Computed values

Compound & Theory & Remark & Reaction energy (each species adsorbed separately) [eV] \\
\hline
reaction AlCpI* → AlI* + (Cp)* on Al-terminated γ-TiAl(110) & rev-vdW-DF2 & this method puts whole depositions too far uphill & 0.21 \\